Within HSE06 hybrid DFT, the Ca$_{Al}$-Zr$_{Al}$ complex in wurtzite aluminum nitride (charge +1, spin 1/2, about C1 symmetry, nucleus: Al with 4 N at 1.86 to 1.94 Å, 1.94 Å from the atom with the most spin) (remark: the isotropic part lacks core polarization) is found to have an a$_{iso}$(²⁷Al) of -20.6 MHz and a b(²⁷Al) = (A$_∥$ − A$_{iso}$)/2 of 0.89 MHz. Within PBEsol on HSE06 geometries, the point defect Pb$_{Al}$ in α-alumina (charge 0, spin 1/2, about C3 symmetry, nucleus: Al with 6 O at 1.83 to 2.01 Å, 3.37 Å from the atom with the most spin, mean of 3 alike) (remark: the isotropic part lacks core polarization) is found to have an a$_{iso}$(²⁷Al) of -2.88 MHz and a b(²⁷Al) = (A$_∥$ − A$_{iso}$)/2 of 0.43 MHz.